DFT results

Task: estimate the optB88-vdW on rev-vdW-DF2 geometries result for an ordered monolayer of the amine C8H19N (R-NH2 → RNH2*, R = octyl) on clean Co(0001) (3.81 molecules/nm², 1 per cell) (remark: this kind of calculation missed its lab check; such changes were mostly too negative; noisy by about 0.05 eV).
Answer: change in work function on coating -2.57 eV

Task: estimate the ωB97M(2)//PBE0-D3(BJ) result for the gas-phase reaction SnMe3(NHMe) → SnMe3 + NHMe (remark: not checked against measurements).
Answer: bond dissociation enthalpy at 298 K 296.9 kJ/mol

Task: estimate the LAK on r²SCAN geometries result for an O atom (bonded to 2 In, 1 Ga and 1 Zn at 1.90 to 2.22 Å) in amorphous InGaZnO4 of low density (4.75 g/cm³) (defect-free, quenched sample 5) (remark: such values missed their lab check; a learned potential made the glass).
Answer: quadrupole coupling C_Q of ¹⁷O -1.71 MHz

Task: estimate the r2SCAN result for a H interstitial defect in zinc blende GaAs (charge +1, C3v symmetry, local vibrational mode: the highest of 2, mainly a stretch of As-H) (remark: rough, as the stretch pulls hard on its neighbours).
Answer: isotope shift of the harmonic wavenumber (D in place of the defect's H) -609.6 cm-1 and harmonic H/D wavenumber ratio (D in place of the defect's H) 1.407